FeNi(101) [P4/mmm] on a GeS(100) [Pnma] substrate | r²SCAN+rVV10 with HSE06 band edges (remark: this method failed a lab check: a barrier's change between two metals on one substrate) | electron barrier: 0.60 eV | hole barrier: 1.09 eV